Computed values

r²SCAN+rVV10 shifted to the HSE06 gap predicts that the cesium lithium neptunium sulfide Cs<sub>2</sub>LiNp<sub>2</sub>S<sub>6</sub> (C2/m) has a direct optical absorption onset E<sub>onset</sub> at 10 μm⁻¹ of 1.12 eV.
r²SCAN with HSE06 band edges predicts that In<sub>Al</sub> in ordered In<sub>0.5</sub>Al<sub>0.5</sub>N (Pna2<sub>1</sub>) (assuming phase equilibrium with the bulk decomposition products) has a defect formation energy with E<sub>F</sub> halfway between the VBM and CBM of 0.46 eV.
r²SCAN predicts that La<sub>9</sub>YIn<sub>2</sub> intermetallic (P4/mmm) has a quadrupole asymmetry parameter for yttrium of 0.00 and a quadrupole asymmetry parameter for indium of 0.00.
r²SCAN predicts that Y<sub>2</sub>Co<sub>2</sub>Al intermetallic (Immm) has a quadratic spin-wave dispersion coefficient of 965 meV Å² and an exchange stiffness A of 9.2 pJ/m.
r²SCAN with HSE06 band edges predicts that Mg<sub>In</sub> in ordered In<sub>0.125</sub>Ga<sub>0.875</sub>N (Cm) (assuming phase equilibrium with the bulk decomposition products) has a defect formation energy with E<sub>F</sub> halfway between the VBM and CBM of 0.43 eV.
r²SCAN with HSE06 band edges gives Ni on Nb's site in KNb3O8 (Cmcm) (site 8f at 0 0.37 0.06, in the growth that favours it most) (remark: further charges may be stable) a defect formation energy with E<sub>F</sub> halfway between the VBM and CBM of 3.71 eV.
r²SCAN gives LaIr2B2C (I4/mmm) an electric field gradient V<sub>zz</sub> at Ir of 36.4 ×10²¹ V/m² and a quadrupole asymmetry parameter for iridium of 0.00.
r²SCAN+rVV10 predicts that neutral V<sub>Sb</sub> in lanthanum gold antimonide LaAuSb (P6<sub>3</sub>/mmc) (antimony chemical potential at its upper limit) (remark: ends as Au on Sb's site, 4.7 Å from a vacancy of Au) has a ΔE<sub>f</sub> of 2.05 eV.